Computed values

Crystal & System & Functional & Remark & Quadrupole coupling C_Q of ⁶⁷Zn [MHz] \\
\hline
amorphous Ga-Zn-O with Ga:Zn = 1:5 & Zn atom (bonded to 4 O at 1.92 to 2.08 Å), pristine, quenched model 7 & HSE06 on r2SCAN geometries & such values missed their lab check; a learned potential made the glass & -23.1 \\
amorphous In-Zn-O with In:Zn = 1:3 & Zn atom (bonded to 4 O; 3.85 Å from the defect) at interstitial H (charge -1; as H on metal; nearest metals Zn at 1.6 Å, Zn at 1.7 Å, Zn at 2.8 Å, Zn at 3.1 Å and Zn at 3.2 Å) & HSE06 on r2SCAN geometries & such values missed their lab check; a learned potential made the glass; usually not the lowest form at this charge; includes a lasting rearrangement of the glass; the sign means little, as η is near 1 & 14.9 \\
amorphous In-Zn-O with In:Zn = 1:2 & Zn atom (bonded to 4 O at 1.93 to 2.02 Å), pristine, quenched model 4 & HSE06 on r2SCAN geometries & such values missed their lab check; a learned potential made the glass & 13.8 \\
amorphous Ga-Zn-O with Ga:Zn = 1:2 & Zn atom (bonded to 4 O; 2.90 Å from the defect) at interstitial H (charge -1; as a hydroxyl; nearest metals Zn at 2.4 Å, Zn at 2.4 Å, Ga at 2.5 Å, Zn at 2.9 Å and Zn at 3.1 Å) & LAK on r2SCAN geometries & such values missed their lab check; a learned potential made the glass; metals trap two of the electrons, and in HSE06 such forms are almost never as stable as charge +1; includes a lasting rearrangement of the glass; the sign means little, as η is near 1 & 19.3 \\